Calculated properties

[HSE] monoclinic hafnium dioxide, Ir-on-Hf substitution, charge +2, spin 3/2, about C1 symmetry, nucleus: O with 1 Ir at 1.99 Å and 3 Hf at 2.21 to 2.40 Å, 1.99 Å from the atom with the most spin (remark: the ground state is unsure): smallest-magnitude principal value of the ¹⁷O hyperfine tensor = 4.06 MHz, principal component of A(¹⁷O) with the second-largest magnitude = -4.63 MHz, ¹⁷O HFC principal value Aii (greatest in magnitude) = -13.1 MHz, core spin-polarisation contribution to A_iso(¹⁷O) = 5.56 MHz
[HSE] sapphire (aluminium oxide), O self-interstitial adjacent to a Ga-on-Al substitution, charge -1, spin 1/2, about C1 symmetry, nucleus: O with 3 Al at 1.81 to 1.96 Å and 1 Ga at 1.91 Å, 3.86 Å from the atom with the most spin (remark: this charge is never the stable one): smallest-magnitude principal value of the ¹⁷O hyperfine tensor = -20.2 MHz, principal component of A(¹⁷O) with the second-largest magnitude = -20.2 MHz, ¹⁷O HFC principal value Aii (greatest in magnitude) = -44.3 MHz, core spin-polarisation contribution to A_iso(¹⁷O) = 6.12 MHz
[HSE] monoclinic ZrO2 (P21/c), N on O's site next to Y on Zr's site, charge +1, spin 1/2, on the O site with 3 Zr at a mean 2.09 Å, about C1 symmetry, nucleus: O with 1 N at 1.38 Å and 3 Zr at 2.29 to 2.32 Å, 1.38 Å from the atom with the most spin: smallest-magnitude principal value of the ¹⁷O hyperfine tensor = 8.11 MHz, principal component of A(¹⁷O) with the second-largest magnitude = 11.9 MHz, ¹⁷O HFC principal value Aii (greatest in magnitude) = -59.9 MHz, core spin-polarisation contribution to A_iso(¹⁷O) = 17.3 MHz